Formula, Symmetry, Theory, Theoretical lowest direct band-gap energy E_dir [eV]
monoclinic C12F8N4S2, C2/m, SOGGA, 0.480
Pb2GeO4, I4/mmm, MS0, 2.668
HgCN2, R-3m, DFT (r2SCAN), 1.259
monoclinic Rb2HgSe2, C2/m, GW (G0W0@HSE06), 3.400